First-principles data

crystal & case & theory & remark & result \\
\hline
(112̄0)-oriented α-AlF₃ & ligand transfer F* + Sn(acac)2 → acac* + SnF(acac), which hands acac to a top Al atom (originally bonded to 5 F), 1.39 nm² cell & HSE06-D3(BJ)//r2SCAN+rVV10 & not checked against measurements & energy of the most strongly bound state found (relative to the separated reactants) -3.94 eV; reaction energy (from the most strongly bound state found to the separated products) 2.20 eV \\
fluorine-passivated β-Ga₂O₃(010) with 11.6 fluorine atoms per nm² & ligand transfer F* + TiCl4 → Cl* + TiFCl3, which hands Cl to a top Ga atom (originally bonded to 3 F and 2 O; already with 2 Cl in place of as many F), 1.37 nm² cell & ωB97M-V//r2SCAN+rVV10 & not checked against measurements; the surface is metastable, as it has a lower form & energy of the most strongly bound state found (relative to the separated reactants) -1.94 eV \\
CuCl (110) & ligand transfer Cl* + Al(CH3)3 → CH3* + AlCl(CH3)2, which hands CH3 to a top Cu atom (originally bonded to 3 Cl), 1.60 nm² cell & HSE06-D3(BJ)//r2SCAN+rVV10 & not checked against measurements; the whole slab distorted, so it may not be the real surface & energy of the most strongly bound state found (relative to the separated reactants) -0.85 eV \\
sixfold-coordinated site on GaF₃(011̄2) & ligand transfer F* + TiCl4 → Cl* + TiFCl3, which hands Cl to a top Ga atom (originally bonded to 6 F), 2.01 nm² cell & ωB97M-V//r2SCAN+rVV10 & not checked against measurements & energy of the most strongly bound state found (relative to the separated reactants) -2.07 eV; reaction energy (from the most strongly bound state found to the separated products) 1.75 eV \\
(111) surface of β-PbF₂ & ligand transfer F* + SiHCl(CH3)2 → Cl* + SiHF(CH3)2, which hands Cl to a top Pb atom (originally bonded to 7 F), 1.35 nm² cell & HSE06-D3(BJ)//r2SCAN+rVV10 & not checked against measurements & energy of the most strongly bound state found (relative to the separated reactants) -1.26 eV \\
fluorinated wurtzite ZnO(10-10), with 11.9 F per nm² & ligand transfer F* + Zn(acac)2 → acac* + ZnF(acac), which hands acac to a top Zn atom (originally bonded to 4 F and 1 O), 1.34 nm² cell & HSE06-D3(BJ)//r2SCAN+rVV10 & not checked against measurements; the surface is metastable, as it has a lower form & energy of the most strongly bound state found (relative to the separated reactants) -1.88 eV; reaction energy (from the most strongly bound state found to the separated products) 2.02 eV \\
ZnF₂ (110) & ligand transfer F* + SiHCl(CH3)2 → Cl* + SiHF(CH3)2, which hands Cl to a top Zn atom (originally bonded to 5 F), 1.65 nm² cell & r2SCAN+rVV10 & not checked against measurements & energy of the most strongly bound state found (relative to the separated reactants) -1.88 eV; reaction energy (from the most strongly bound state found to the separated products) 1.21 eV \\
LaCl₃ (101̄0) & ligand transfer Cl* + Sn(acac)2 → acac* + SnCl(acac), which hands acac to a top La atom (originally bonded to 8 Cl), 1.96 nm² cell & rev-vdW-DF2//r2SCAN+rVV10 & not checked against measurements & energy of the most strongly bound state found (relative to the separated reactants) -1.95 eV; reaction energy (from the most strongly bound state found to the separated products) 1.24 eV \\
LaF₃ (0001) & ligand transfer F* + NbCl5 → Cl* + NbFCl4, which hands Cl to a top La atom (originally bonded to 9 F), 1.33 nm² cell & r2SCAN+rVV10 & not checked against measurements & energy of the most strongly bound state found (relative to the separated reactants) -2.28 eV; reaction energy (from the most strongly bound state found to the separated products) 1.88 eV \\
ScF3(100) at its fivefold site & ligand transfer F* + BBr3 → Br* + BFBr2, which hands Br to a top Sc atom (originally bonded to 5 F), 1.62 nm² cell & RPBE//r2SCAN+rVV10 & not checked against measurements & energy of the most strongly bound state found (relative to the separated reactants) -0.64 eV; reaction energy (from the most strongly bound state found to the separated products) 0.31 eV \\
YF₃ (010) & ligand transfer F* + TiCl4 → Cl* + TiFCl3, which hands Cl to a top Y atom (originally bonded to 8 F), 1.66 nm² cell & rev-vdW-DF2//r2SCAN+rVV10 & not checked against measurements & energy of the most strongly bound state found (relative to the separated reactants) -0.95 eV; reaction energy (from the most strongly bound state found to the separated products) 0.90 eV \\
HfF₄ in the amorphous phase & ligand transfer F* + BBr3 → Br* + BFBr2, which hands Br to a top Hf atom (originally bonded to 6 F), 1.39 nm² cell & r2SCAN+rVV10 & not checked against measurements; one site of one small amorphous model & energy of the most strongly bound state found (relative to the separated reactants) -0.99 eV; reaction energy (from the most strongly bound state found to the separated products) 0.52 eV \\